[SevenNet-l3i5+D3(BJ) (machine-learned potential)] ordered Sc₀.₈In₀.₂N (space group R-3m): E_f = -1.7 eV per atom
[r²SCAN] MnSi₂ (space group I4/mcm): E_f = 0.0 eV per atom
[GGA-PBE] MnCdS₂ (space group I-42d): E_f = -0.7 eV per atom
[r²SCAN] SrBa₂SO₆ (space group Fm-3m): E_f = -2.4 eV per atom